{"compound": "Y4Al6O15", "space_group": "C2/c", "method": "r2SCAN", "MCIA on 4H-SiC(0001) (mismatch ≤ 2%) [Å²]": 189, "in-plane strain for the closest simple match to a 4H-SiC(0001) substrate [%]": 23.0}